Computed values

| Compound | Theory | Remark | Electron barrier height [eV] | Hole barrier height [eV] |
|---|---|---|---|---|
| Na on AlGaAs2(110) | r2SCAN with HSE06 band edges | this method failed a lab check: a barrier's change between two contacts on one III–V crystal; this method failed a lab check: a barrier's change between two nitrides or other such compounds on Si or Ge | 0.61 | 1.13 |